## free-standing wurtzite (P6_3mc) AlN(11-20) slab with 10 cation layers, with 4 adsorbed H<sub>2</sub>O per face in a 27 Å² surface unit cell
r²SCAN+rVV10 results
remark: not checked against measurements
mean surface M–(μ_2-NH<sub>2</sub>) distance: 1.91 Å
average net charge from Bader analysis of surface NH<sub>2</sub> attached to 2 metal centers: -0.81 e
mean Bader charge on NH<sub>3</sub> at the surface with no bonds to cations: 0.04 e
average bond length d<sub>avg</sub> of surface O coordinated to 2 metal atoms: 1.73 Å
Bader partial charge averaged over surface oxygen atoms bridging 2 cations: -1.63 e